1. GaN:Mg,Ge (4.17 and 4.17 cat%, respectively), layered hexagonal structure with the layers fixed flat, zero stress, one Ga₄₄Mg₂Ge₂N₄₈ special quasirandom structure (SQS): r2SCAN+rVV10 (remark: not checked against measurements) unit-cell parameter a 3.310 angstrom, c-axis length 4.675 angstrom
2. single Y interstitial in H-free a-SiOC containing 9% C, defect charge +1, ensemble average over cells: PBEsol on r2SCAN geometries (remark: not checked against measurements; the glass is a bond-switching model; charge or spin leaves the guest in some cells; an electronic state is unsure; a lower path may be missing) migration energy barrier to a distance of 10 Å, referenced to the lowest site 3.30 eV
3. reactant complex for gas-phase oxidative addition of N₂H₄ to Ni(CO)₃ to give Ni(NH₂)₂(CO)₃, in the singlet electronic state: r2SCAN-D4//ωB97X-D3(BJ) (remark: not checked against measurements) enthalpy relative to the separated reactants at 298 K -82.8 kJ/mol
4. hydroxylated α-cristobalite SiO₂(101) (single silanols, 4.9 OH/nm²), band of the bend of OH bonded to Hf and Zr (one mode per cell) at the reacting site after the step Zr-O-H* + Hf(NMe2)4 → Zr-O-Hf(NMe2)3* + HNMe2 (earlier: ZrCl4 binds at O-H and loses Cl as HCl, then H2O replaces the grafted group's Cl with OH, releasing HCl (three times)), 1.6 nm² supercell: rev-vdW-DF2 (remark: such values missed their lab check in r2SCAN+rVV10; the product may have lower forms) harmonic vibrational frequency 458 cm-1
5. Ge-O bond breaking by HF(aq) plus H₃O⁺(aq) in GeO₂ modeled as a GeCl(OH)₂-OGeH₃ cluster, 3 extra explicit H2O, [preassociated etchant] = 1 M, associative mechanism: PBE0-D3(BJ)/SMD//B3LYP-D4 (remark: this method missed its lab check) ΔG(separated reactants → reactant complex) at 25 °C 16.6 kJ/mol
6. ordered Hf₀.₅Zr₀.₅O₂ (No. 7), tungsten incorporated on the hafnium sublattice, polar orthorhombic phase, Hf and Zr in alternate (001) planes, charge -2, spin 1, about C1 symmetry, nucleus: Zr with 7 O at 2.04 to 2.27 Å, 3.42 Å from the atom with the most spin: PBEsol on HSE06 geometries (remark: not checked against measurements; this charge is never the stable one) CQ(⁹¹Zr) 18.6 MHz
7. beta-Ga2O3 (C2/m), C on O's site next to C on O's site, charge +1, spin 1/2, on the O site with 3 Ga at a mean 1.91 Å and the O site with 3 Ga at a mean 1.91 Å, about Ci symmetry, nucleus: O with 3 Ga at 1.83 to 1.92 Å, 2.9 Å from the atom with the most spin, mean of 2 alike: HSE site-projected net spin of p character (PAW sphere) 0.009 electrons
8. monoclinic HfO₂(1̄11), starting from the bare surface, with 2 Cl put in place of O at 5.3 per nm², recoil ejection of HfCl3 from the surface, COM kick to HfCl₃ along the outward normal, 3 Hf-Cl bonds to slab, group's Hf at depth 1.59 Å from topmost atom, A_cell = 1.31 nm², T = 0 K: RPBE on r2SCAN geometries (remark: not checked against measurements) neutral HfCl₃ removal energy at frozen geometry 5.26 eV
9. amorphous phase of In-Ga-Zn-O with 1:4:1 cation stoichiometry, O atom (bonded to 3 Ga; 1.55 Å from the defect) at interstitial H (charge -1; as a hydroxyl; nearest metals Ga at 2.5 Å, Zn at 2.5 Å, Ga at 2.5 Å, Ga at 2.5 Å and Ga at 2.7 Å): HSE06 on r2SCAN geometries (remark: such values missed their lab check; a learned potential made the glass; metals trap two of the electrons, and in HSE06 such forms are almost never as stable as charge +1; includes a lasting rearrangement of the glass) NQCC C_Q for ¹⁷O 4.67 MHz
10. zinc blende indium monophosphide (No. 216), germanium incorporated on the phosphorus sublattice, charge 0, spin 1/2, about C1 symmetry, nucleus: Ge with 4 In at 2.57 to 2.70 Å, part of the defect and with the most spin: HSE (remark: sensitive to the k-mesh) spin density integrated over the atom's Voronoi cell 0.323 electrons, s-orbital spin population in the atom's PAW sphere 0.002 electrons, site-projected net spin of p character (PAW sphere) 0.166 electrons, d-projected spin magnetization within the atom's PAW sphere 0.002 electrons
11. titanium disilicide (TiSi₂) (No. 70), scandium incorporated on the titanium sublattice, Δμi ≤ 0 and vacancy E_f ≥ 0 as the only bounds on the rich limits, no limits from other compounds: r²SCAN (remark: not checked against measurements) heat of solution of bulk scandium at the Ti-rich limit 0.89 eV, heat of solution of bulk scandium at the Si-rich limit -0.70 eV
12. bare Ru(0001) surface, band of the C-C stretch of CH3 bonded to C (one mode per cell) at the reacting site before the step Et* + H* → C2H6 (earlier: C2H6 dissociates at a bond to H), 1.0 nm² supercell: r2SCAN+rVV10 (remark: not checked against measurements) IR intensity per cell with the field normal to the surface 0.7 km/mol
13. gas-phase dissociative ionization e⁻ + GeMe3(SMe) → GeMe3⁺ + SMe + 2 e⁻: CCSD(T)//ωB97X-D3(BJ) (remark: not checked against measurements) reaction threshold energy from thermochemistry at 0 K 9.76 eV
14. H-decorated V_Si near the HfSiO₄/Si(001) interface, 3.1 Å beneath the top (001) surface of Si in contact with HfSiO₄, interface 1: HSE (remark: one site in one model; includes a wider rearrangement of the stack; the defect moves or rebonds away from this site; its depth differs with its charge; not checked against measurements) binding energy ΔEb at EF − EV(Si) = 0 (reference: H interstitial 7.9 Å into the Si, positive for a bound state) 0.74 eV
15. amorphous InGaZnO₄ surface model (OH coverage = 6.9 nm⁻²), band of the Si-O stretch of O bonded to Ga and Si (one mode per cell) at the reacting site after the step O-H* + Si2Cl6 → O-Si(SiCl3)Cl2* + HCl (SiCl3 = trichlorosilyl), 1.2 nm² supercell: GGA-PBEsol (remark: one small patch, and a learned potential made the glass; the product may have lower forms) ⟨d⟩ of the stretching bonds 1.597 angstrom
16. bare Mo(110) surface, band of the antisymmetric W-F stretch of F bonded to Mo and W (the lower in wavenumber of 2 such; one mode per cell) at the reacting site before the step WF4* → WF3* + F* (earlier: WF6 dissociates at its bond to F, then the fragment gives F to the face), 1.1 nm² supercell: r2SCAN+rVV10 (remark: such values missed their lab check in r2SCAN+rVV10) harmonic vibrational frequency 492 cm-1
17. Ni(CH₂CHCH₂)₂ adsorbed on the (010) surface of NiSi with mixed Ni/Si termination (lattice parameters b < a < c): detailed balance with unit sticking on optB88-vdW//rev-vdW-DF2 (remark: the same calculation in rev-vdW-DF2 missed its lab check on binding energies; some starts fell apart, so it may be short-lived) log10(kd/s⁻¹) for desorption at 200 °C -16.3, log10(kd/s⁻¹) for desorption at 300 °C -10.1, log10(kd/s⁻¹) for desorption at 400 °C -5.8
18. wurtzite ZnO(101̄0) face after fluorination to 11.9 F atoms per nm², surface Zn atom (bonded to 3 O and 2 F; 1.4 Å below the adsorbate-free surface's top heavy atom) beside intact adsorbed aniline, surface coverage 0.75 nm⁻²: r2SCAN+rVV10 (remark: the surface is metastable, as it has a lower form; a bond of the surface opens) distance from Zn to its nearest bonded O neighbour 1.94 angstrom, d_max(Zn–O) 2.23 angstrom, distance from Zn to its nearest bonded F neighbour 1.99 angstrom, d_max(Zn–F) 2.09 angstrom
19. Al₂O₃ on GaAs(001) (Ga-term.), Ga dangling bond (backed by two As and one O) (charge -1; 0.2 Å into the GaAs from the interface; nearest its centre are Ga at 0.0 Å, O at 2.3 Å and As at 2.6 Å) in a stack: PBEsol on HSE06 geometries (remark: atoms' shifts narrowly missed their lab check; one small model of the interface; includes a wider rearrangement of the stack) change in initial-state O 1s binding energy caused by the defect at one atom 3.8 Å from its centre -0.49 eV, change in initial-state O 1s binding energy caused by the defect at one atom 3.9 Å from its centre -0.25 eV, change in initial-state Ga 2p binding energy caused by the defect at one atom 3.9 Å from its centre -0.29 eV, change in initial-state Al 2p binding energy caused by the defect at one atom 4.0 Å from its centre 0.01 eV
20. otherwise clean GaAs(001) with the c(4×4)α reconstruction, reaction AsH2C(CH3)3(g) + Cl* → AsHC(CH3)3* + HCl(g) (exchange with a surface group; the molecule's H atom bonds to the surface group's Cl atom, and the rest of the molecule stays on the surface) at a surface Ga atom, neighbouring As with an attached H, centre dimer of its block, surface cell of 1.28 nm²: transition-state theory on r2SCAN+rVV10 (remark: not checked against measurements; the barrier may be largely the molecule's release from another site) log10 k_ads→TS (k in s⁻¹) at 400 °C 0.9, log10 k_ads→TS (k in s⁻¹) at 550 °C 3.2, log10 k_ads→TS (k in s⁻¹) at 700 °C 4.7
21. interstitial O atom in the vicinity of the a-HfO₂/a-In₃GaZn₂O₈ interface, 5.1 Å from interface 1 in a-HfO₂, coordinated by 3 Hf and 1 O in the +2 charge state and by 3 Hf in the -2 charge state: HSE (remark: one site in one model; shallow levels aren't counted; includes a wider rearrangement of the stack; the defect moves or rebonds away from this site) most stable defect charge state with the Fermi energy at the amorphous In₃GaZn₂O₈ valence-band edge 0.00 e, stable charge state with the Fermi level at the conduction band minimum of a-In₃GaZn₂O₈ -2 e
22. diamond (carbon), beryllium-beryllium pair (Be_C–Be_C), charge 0, spin 1, about C3v symmetry, nucleus: Be with 6 C at 1.60 to 2.04 Å and 1 Be at 1.86 Å, part of the defect, 3.12 Å from the atom with the most spin: PBEsol on HSE06 geometries ⁹Be Fermi contact parameter 0.66 MHz, ⁹Be dipolar HFC constant A_dip (A∥ = A_iso + 2A_dip) 0.54 MHz, quadrupole interaction constant eQV_zz/h for ⁹Be 2.26 MHz, spin density integrated over the atom's Voronoi cell 0.054 electrons
23. amorphous phase of In-Ga-Zn-O with 3:1:1 cation stoichiometry, Zn atom (bonded to 4 O; 3.91 Å from the defect) at an O vacancy (charge 0; the missing O was bonded to 3 In and 1 Zn; nearest metals In at 2.0 Å, In at 2.1 Å, Zn at 2.5 Å, In at 2.7 Å and Zn at 2.9 Å): r²SCAN (remark: such values missed their lab check; a learned potential made the glass; it may ionize in a larger cell) ⁶⁷Zn quadrupolar coupling constant C_Q 15.3 MHz, quadrupolar asymmetry parameter ηQ 0.64
24. hydroxylated α-Al₂O₃(0001) surface (15.3 bridging OH nm⁻²), reaction CoCp(CO)2 → Co(C5H5)(CO)* + CO (neutral ligand's displacement), surface cell area 1.37 nm²: r2SCAN+rVV10 change in zero-point energy on adsorption, before reaction 0.03 eV, zero-point vibrational contribution to the energy of reaction, from isolated reactants to isolated products -0.08 eV
25. AlH(CH₃)₂* → Al(CH₃)₂* + H*, Al/Sc-terminated Al₃Sc(111), 2.5 Me-amd nm⁻² precoverage, 2.03 nm² cell, Me-amd: N,N'-dimethylacetamidinate: RPBE//rev-vdW-DF2 (remark: this method puts whole depositions too far uphill) energy of reaction with all species adsorbed separately -0.26 eV
26. gaseous NBr, name: nitrogen monobromide: binary-encounter-Bethe (BEB) theory on G0W0 levels//ωB97X-D3(BJ) (remark: not checked against measurements) electron-impact ionization rate constant (Maxwellian EEDF, Te = 2 eV) 1.1e-16 m³/s, electron-impact ionization rate constant (Maxwellian EEDF, Te = 3 eV) 1e-15 m³/s, electron-impact ionization rate constant (Maxwellian EEDF, Te = 5 eV) 7.2e-15 m³/s, electron-impact ionization rate constant (Maxwellian EEDF, Te = 10 eV) 3.9e-14 m³/s
27. Rh (Fm-3m), cleavage through a sheet of interstitial F in the (111) plane, 4.0 F per nm² or 1 per 4 primitive cells of the plane, neutral cell, cut between atomic planes 2.19 Å apart: r²SCAN (remark: not checked against measurements; r2SCAN probably overstates the clean faces' magnetism) change in relaxed work of separation per F atom (bulk-to-surface segregation energy, negative if embrittling) -5.27 eV, relative change in relaxed cleavage energy compared with the pristine crystal -74.3 %, relaxed work of separation W_sep (both surfaces combined) 1.165 J/m2
28. Si(CH3)2(N(C(CH3)(NCH(CH3)2))(CH(CH3)2)) adsorbed on Co(0001): r2SCAN+rVV10//rev-vdW-DF2 (remark: the same calculation in rev-vdW-DF2 missed its lab check) energy of formation from CH₄(g), NH₃(g), SiH₄(g) and H₂(g) 5.84 eV
29. Si₀.₅Ge₀.₅(100)-p(2×2) (clean, asymmetric-dimer model), Ru atom (in O3Ru; bonded to 3 O, and to Si and 2 Ge of the surface) of reacted RuO4 (split into ORu (on Ge and Si), 2 × O (on Ge and Si) and O (on Si)), surface coverage 0.82 nm⁻²: r2SCAN on r2SCAN+rVV10 geometries (remark: one random arrangement of the alloy; other products may be lower) ground-state q_Bader(Ru) 0.16 e, Bader charge of Ru with the core hole (hole charge included) -0.07 e, Bader electrons gained by the adsorbate upon core-hole creation (overestimates the charge transfer) 1.08
30. In-Ga-O in the amorphous phase (In:Ga at. ratio 1:1), O atom (bonded to 2 In and 1 Ga at 1.81 to 2.17 Å), pristine, quenched model 8: HSE06 on r2SCAN geometries (remark: such values missed their lab check; a learned potential made the glass; the sign means little, as η is near 1) NQCC C_Q for ¹⁷O 2.79 MHz
31. interstitial B in the subsurface of Si-terminated tetragonal WSi₂(112), 1.2 B/nm², most stable site at depth ≤ 2.15 Å: rev-vdW-DF2 (remark: this method missed its lab check on pure metals; reference state: metastable, as a structure with a displaced host atom lies lower) ΔE relative to on-surface B -0.60 eV
32. Ga-Zn-O in the amorphous phase (Ga:Zn at. ratio 1:5), Zn atom (bonded to 3 O and 1 H; to 4 O without the defect; 1.65 Å from the defect) at an O vacancy holding one H (charge -1; as H on metal; the missing O was bonded to 4 Zn; nearest metals Zn at 1.9 Å, Zn at 2.0 Å, Zn at 2.1 Å, Zn at 2.2 Å and Zn at 3.4 Å): LAK on r2SCAN geometries (remark: such values missed their lab check; a learned potential made the glass; it may ionize in a larger cell; metals trap two of the electrons, and in HSE06 such forms are almost never as stable as charge +1; the sign means little, as η is near 1) ⁶⁷Zn quadrupolar coupling constant C_Q 14.9 MHz